- orthorhombic Al2 Ni1 Pt6 in #69: r2SCAN density 16.63 g/cm³, energy above competing phases 4 meV/atom, cohesive energy 5.75 eV/atom, states at Fermi level 0.55 per eV per atom
- orthorhombic Au1 Hg2 Mn3 Rh2 in #25: r2SCAN density 11.83 g/cm³, energy above competing phases 73 meV/atom, cohesive energy 3.37 eV/atom, states at Fermi level 0.53 per eV per atom
- MnBeZn4In12Sn6Sb24 in P1: r2SCAN+rVV10 density 5.65 g/cm³, energy above competing phases 19 meV/atom, cohesive energy 2.91 eV/atom, states at Fermi level 0.00 per eV per atom
- monoclinic O2 Rb1 Sb1 in #15: r2SCAN density 4.71 g/cm³, energy above competing phases -37 meV/atom, cohesive energy 3.88 eV/atom
- tetragonal As16 Cr1 Mg4 Sn6 Zn5 in #81: r2SCAN+rVV10 density 4.90 g/cm³, energy above competing phases 114 meV/atom, cohesive energy 3.03 eV/atom, states at Fermi level 0.32 per eV per atom
- Li2Ga2TiGeO8 in P2221: r2SCAN density 4.86 g/cm³, energy above competing phases 13 meV/atom, cohesive energy 5.24 eV/atom
- zinc-blende boron phosphide in #216: r2SCAN+rVV10 density 2.98 g/cm³, energy above competing phases -305 meV/atom, cohesive energy 5.42 eV/atom; vs experimental value: density = 2.97 g/cm³ (sphalerite, theoretical (X-ray) density), cohesive energy = 5.2 eV per atom (zincblende)
- MgCdSe2 in I-42d: r2SCAN+rVV10 density 4.50 g/cm³, energy above competing phases 13 meV/atom, cohesive energy 3.22 eV/atom